First-principles data

With r2SCAN ΔSCF on r2SCAN+rVV10 geometries, we obtain for a surface Ga atom (bonded to 3 O, and to Cl of the adsorbate; 1.1 Å below the adsorbate-free surface's top heavy atom) beside reacted SiH2Cl2 (split into ClH2Si (on O) and Cl (on Ga)) on amorphous InGaZnO4 with 6.9 OH per nm² (coverage 0.86 per nm²) (remark: its lab check passed, but had no case like this; one small patch, and a learned potential made the glass; the surface is metastable, as it has a lower form; its calibration, in a metal, may not carry over; other products may be lower) a Ga 2p3/2 BE (vs. E<sub>vac</sub> of the adsorbate-free surface, one-point calibration to experiment) of 1122.42 eV.
With r2SCAN ΔSCF on r2SCAN+rVV10 geometries, we obtain for a Ga atom (in CH3Ga; bonded to C, and to 3 Ru of the surface) of reacted GaMe3 (split into CH3Ga (on Ru) and 2 × CH3 (on Ru)) on clean Ru(0001) surface (0.99 nm⁻² coverage) (remark: its lab check passed, but had no case like this; its calibration, in a metal, may not carry over; other products may be lower) an E<sub>B</sub>(Ga 2p3/2) (E<sub>F</sub> = 0, calibrated to one experimental line) of 1116.04 eV.
With PBEsol ΔSCF on r2SCAN+rVV10 geometries, we obtain for a surface Ga atom (bonded to 4 As; 1.6 Å below the surface's top heavy atom; one of 8 alike) of GaAs(100)-(2×2), ending in As dimers with one H each (remark: its lab check passed, but had no case like this; its calibration, in a metal, may not carry over) an E<sub>B</sub>(Ga 2p3/2) (E<sub>vac</sub> = 0, calibrated to one experimental line) of 1121.38 eV.
With r2SCAN ΔSCF on r2SCAN+rVV10 geometries, we obtain for a Ga atom (bonded to 3 N of the surface) of reacted GaMe3 (split into Ga (on N) and 3 × CH3 (on Si)) on bare (0001) face of beta-Si<sub>3</sub>N<sub>4</sub> (0.67 nm⁻² coverage) (remark: its lab check passed, but had no case like this; the surface is metastable, as it has a lower form; its calibration, in a metal, may not carry over; other products may be lower) a Ga 2p3/2 BE (vs. E<sub>vac</sub> of the adsorbate-free surface, one-point calibration to experiment) of 1123.94 eV.
With HSE06 ΔSCF on r2SCAN+rVV10 geometries, we obtain for the bare GaSb(110) surface (remark: the substrate's Ga line converged slowly; its calibration, in a metal, may not carry over) a Ga 2p3/2 core-level binding energy of an interior atom about 5 Å below the surface (relative to vacuum, calibrated against one experimental peak) of 1121.54 eV.
Calculations on a surface Ga atom (bonded to 3 O, and to N of the adsorbate; 0.1 Å below the adsorbate-free surface's top heavy atom) beside the adsorbed product of the step SiMe3(NMe2) → SiMe3* + NMe2* on bare (010) face of beta-Ga<sub>2</sub>O<sub>3</sub> (0.73 nm⁻² coverage) with HSE06 ΔSCF on r2SCAN+rVV10 geometries (remark: its lab check passed, but had no case like this; the surface is metastable, as it has a lower form; its calibration, in a metal, may not carry over; the product may have lower forms) yield a Ga 2p3/2 BE (vs. E<sub>vac</sub> of the adsorbate-free surface, one-point calibration to experiment) of 1122.92 eV.
Calculations on GaN(10-10), with one OH on each top Ga and one H on each top N with HSE06 ΔSCF on r2SCAN+rVV10 geometries (remark: its lab check passed, but had no case like this; its calibration, in a metal, may not carry over) yield a Ga 2p3/2 core-level binding energy of an interior atom about 6 Å below the surface (relative to vacuum, calibrated against one experimental peak) of 1122.23 eV.
Calculations on a Ga atom (bonded to 3 C, and to 3 Mo of the surface) of intact adsorbed GaMe3 on clean Mo(110) surface (0.89 nm⁻² coverage) with PBEsol ΔSCF on r2SCAN+rVV10 geometries (remark: its lab check passed, but had no case like this; its calibration, in a metal, may not carry over; at best metastable, as a reacted form is lower) yield an E<sub>B</sub>(Ga 2p3/2) (E<sub>F</sub> = 0, calibrated to one experimental line) of 1116.10 eV.
With RPBE ΔSCF on r2SCAN+rVV10 geometries, we obtain for a Ga atom (bonded to 3 Cl, and to Ni of the surface) of intact adsorbed GaCl3 on bare NiAl(110) surface (1.08 nm⁻² coverage) (remark: its lab check passed, but had no case like this; its calibration, in a metal, may not carry over; at best metastable, as a reacted form is lower) an E<sub>B</sub>(Ga 2p3/2) (E<sub>F</sub> = 0, calibrated to one experimental line) of 1117.05 eV.
With PBEsol ΔSCF on r2SCAN+rVV10 geometries, we obtain for a Ga atom (bonded to 3 Cl, and to O of the surface) of intact adsorbed GaCl3 on amorphous Al<sub>2</sub>O<sub>3</sub> with a surface OH density of 7.2 nm⁻² (0.90 nm⁻² coverage) (remark: its lab check passed, but had no case like this; one small patch, and a learned potential made the glass; the surface is metastable, as it has a lower form; its calibration, in a metal, may not carry over; a bond of the surface opens) a Ga 2p3/2 BE (vs. E<sub>vac</sub> of the adsorbate-free surface, one-point calibration to experiment) of 1123.32 eV.
Calculations on a Ga atom (bonded to 3 C, and to O of the surface) of intact adsorbed GaMe3 on (101) face of alpha-cristobalite SiO<sub>2</sub> carrying 4.9 hydroxyls per square nanometre as single silanols (0.61 nm⁻² coverage) with r2SCAN ΔSCF on r2SCAN+rVV10 geometries (remark: its lab check passed, but had no case like this; its calibration, in a metal, may not carry over) yield a Ga 2p3/2 BE (vs. E<sub>vac</sub> of the adsorbate-free surface, one-point calibration to experiment) of 1121.96 eV.
Calculations on a Ga atom (bonded to 3 Cl, and to Ir of the surface) of intact adsorbed GaCl3 on bare Ir(111) (coverage 0.98 per nm²) with PBEsol ΔSCF on r2SCAN+rVV10 geometries (remark: its lab check passed, but had no case like this; its calibration, in a metal, may not carry over; at best metastable, as a reacted form is lower) yield an E<sub>B</sub>(Ga 2p3/2) (E<sub>F</sub> = 0, calibrated to one experimental line) of 1116.68 eV.